Q: What does r²SCAN give for the orthorhombic Hf1 N2 Ti3(120) surface in Amm2?
A: The E_surf is 2.37 J/m2.

Task: estimate the RPA on RPBE's orbitals, for r²SCAN's lowest face result for orthorhombic C4 Nb1 Ta3 in Cmmm.
Answer: surface formation energy calculated within the random-phase approximation (RPA) 1.95 J/m2

Task: estimate the GGA-PBEsol result for the (211) surface of Ti6PtSb in Pm-3.
Answer: workfunction 3.82 eV

Q: What does r²SCAN+rVV10 give for the tetragonal La2 Sc1 Si2(211) surface in P4/mbm?
A: The E_surf is 1.28 J/m2.

Task: estimate the r²SCAN+rVV10 result for Mg3MoO6 in R3.
Answer: mean atomic volume 10.4 Å³ per atom

Q: What does r²SCAN give for the (010) surface of CrB-type ScSi in Cmcm (remark: on (010), next to Sc, at a higher saddle than the lowest, with the bond at 1.28 Å)?
A: The E_TS(N2 dissociation, r²SCAN) is 0.365 eV.

Task: estimate the the Bethe-Salpeter equation (on r²SCAN's bands) result for trigonal O72 Ta15 V1 Zn32 in P3 (gap: HSE06).
Answer: S_1 exciton binding energy (BSE) 1.073 eV and singlet–triplet exchange splitting of the lowest exciton 256.9 meV

Task: estimate the r²SCAN result for monoclinic La1 Mg1 Na1 O6 Te1 in P21/m.
Answer: calculated density 5.61 g/cm³, decomposition energy ΔE_d (compound minus competing phases) -14 meV/atom and cohesive energy 5.02 eV/atom

Q: What does RPBE give for the (10-10) surface of Zr5ZnSb3 in P63/mcm?
A: The energy of adsorption of CO (GGA-RPBE) is -1.908 eV.

Q: What does r²SCAN give for triclinic Hf14 O32 W1 Zr1 in P1 (remark: the magnetic order is undecided)?
A: The magnetic moment per atom is 0.04 μB/atom.

Q: What does r²SCAN give for the tetragonal Sb16 Sc1 Si7 Zn8(102) surface in I-4?
A: The E_surf is 0.63 J/m2.

Task: estimate the derived from HSE06, and from the study of doping limits (r²SCAN+rVV10, against HSE06's band edges) result for cubic Ag3 Na1 Se4 Ti1 in P-43m.
Answer: Fermi energy range ΔE_F between the two doping limits 1.25 eV

Task: estimate the r²SCAN result for MgZr5N6 in C2/m (anion: N).
Answer: hydrolysis reaction energy ΔE for NH3 generation -1.52 eV per H₂O

Q: What does r²SCAN give for TiV3C in Pnma?
A: The calculated density is 5.88 g/cm³, the decomposition energy ΔE_d (compound minus competing phases) is 83 meV/atom, the cohesive energy is 5.60 eV/atom and the DOS at the Fermi level is 0.68 per eV per atom.

Task: estimate the HSE06 result for orthorhombic Co(H2PO2)Cl·H2O in Pbca.
Answer: calculated electronic band gap 4.80 eV

Q: What does HSE06 give for MgSeO4 in Cmcm?
A: The calculated E_g (direct) is 5.48 eV and the calculated electronic band gap E_g with SOC included is 5.36 eV.